{"compound": "a-HfO2 with a surface OH coverage of 6.7 per nm²", "system": "(cyclopentadienyl)tris(dimethylamido)zirconium adsorbed on a full inhibitor layer of (dimethylamino)trimethylsilane (bound by SiMe3(NMe2) + H* → SiC3H9* + C2H7N; 2.5 per nm²), 1.19 nm² cell", "method": "optB88-vdW//r2SCAN+rVV10", "remark": "not checked against measurements; one patch of a glass that a learned potential made", "adsorption energy for molecular (undissociated) adsorption, negative if favourable [eV]": -1.09}